{"formula": "amorphous In-Ga oxide (In:Ga = 1:5)", "case": "O atom (bonded to 3 Ga at 1.88 to 2.07 Å), defect-free, quenched sample 3", "xc": "HSE06 on r2SCAN geometries", "remark": "such values missed their lab check; a learned potential made the glass", "oxygen-17 quadrupolar coupling C_Q [MHz]": 5.58}
{"formula": "amorphous In-Ga-Zn oxide (In:Ga:Zn = 2:3:1)", "case": "O atom (neighbours Ga at 1.87 Å (which has 4 O), Ga at 1.88 Å (4 O), Ga at 1.92 Å (4 O); 2.9 Å from the defect) at an O vacancy (charge 0; the missing O was bonded to 1 In and 2 Ga; nearest metals Ga at 1.6 Å, In at 1.7 Å, Ga at 2.8 Å, Ga at 3.2 Å and Ga at 3.6 Å)", "xc": "r2SCAN meta-GGA", "remark": "such values missed their lab check; a learned potential made the glass; includes a lasting rearrangement of the glass", "oxygen-17 quadrupolar coupling C_Q [MHz]": 3.97, "asymmetry ηQ of the quadrupole coupling tensor": 0.05}
{"formula": "amorphous phase of InGaZnO₄ (3 K/ps quench)", "case": "O atom (bonded to 2 In and 1 Ga; to 2 In, 1 Ga and 1 Zn without the defect; 2.74 Å from the defect) at an O vacancy with one H 2.3 Å away (charge -1; as H on metal; the missing O was bonded to 2 In and 1 Ga; the metals nearest to the vacant site are Ga at 1.4 Å, In at 1.8 Å, In at 2.2 Å, Ga at 3.3 Å and Zn at 3.5 Å)", "xc": "LAK on r2SCAN geometries", "remark": "such values missed their lab check; a learned potential made the glass; metals trap two of the electrons, and in HSE06 such forms are almost never as stable as charge +1", "oxygen-17 quadrupolar coupling C_Q [MHz]": 3.72}
{"formula": "amorphous In-Ga oxide (In:Ga = 2:1)", "case": "O atom (bonded to 4 In; 3.31 Å from the defect) at interstitial H (charge -1; as a hydroxyl; nearest metals Ga at 2.4 Å, In at 2.5 Å, In at 2.6 Å, In at 2.6 Å and In at 2.9 Å)", "xc": "HSE06 on r2SCAN geometries", "remark": "such values missed their lab check; a learned potential made the glass; it may ionize in a larger cell; metals trap two of the electrons, and in HSE06 such forms are almost never as stable as charge +1; the sign means little, as η is near 1", "oxygen-17 quadrupolar coupling C_Q [MHz]": 3.02}
{"formula": "amorphous GaZnO_x (Ga/Zn = 1/1)", "case": "O atom (bonded to 1 Ga and 3 Zn; 3.15 Å from the defect) at interstitial H (charge +1; as a hydroxyl; nearest metals Zn at 2.3 Å, Zn at 2.3 Å, Ga at 2.4 Å, Zn at 2.5 Å and Ga at 3.0 Å)", "xc": "LAK on r2SCAN geometries", "remark": "such values missed their lab check; a learned potential made the glass", "oxygen-17 quadrupolar coupling C_Q [MHz]": 2.59}
{"formula": "amorphous In-Ga-Zn oxide (In:Ga:Zn = 1:4:1)", "case": "O atom (bonded to 3 Ga; 2.91 Å from the defect) at an O vacancy holding one H (charge +1; as H on metal; the missing O was bonded to 1 In, 2 Ga and 1 Zn; nearest metals Ga at 1.8 Å, Zn at 2.1 Å, Ga at 2.3 Å, In at 2.4 Å and Ga at 3.5 Å)", "xc": "LAK on r2SCAN geometries", "remark": "such values missed their lab check; a learned potential made the glass", "oxygen-17 quadrupolar coupling C_Q [MHz]": 6.10}
{"formula": "In-Ga-Zn oxide (amorphous, 3:2:1 metal atomic ratio)", "case": "O atom (bonded to 2 In and 2 Zn; 3.80 Å from the defect) at an O vacancy (charge 0; the missing O was bonded to 2 In, 1 Ga and 1 Zn; nearest metals In at 1.7 Å, Ga at 1.8 Å, Zn at 2.2 Å, In at 2.4 Å and In at 3.4 Å)", "xc": "LAK on r2SCAN geometries", "remark": "such values missed their lab check; a learned potential made the glass", "oxygen-17 quadrupolar coupling C_Q [MHz]": -1.62}
{"formula": "amorphous GaZnO_x (Ga/Zn = 5/1)", "case": "O atom (bonded to 3 Ga; 3.68 Å from the defect) at interstitial H (charge +1; as a hydroxyl; nearest metals Ga at 2.4 Å, Zn at 2.5 Å, Ga at 3.0 Å, Ga at 3.1 Å and Ga at 3.2 Å)", "xc": "HSE06 on r2SCAN geometries", "remark": "such values missed their lab check; a learned potential made the glass", "oxygen-17 quadrupolar coupling C_Q [MHz]": 3.87}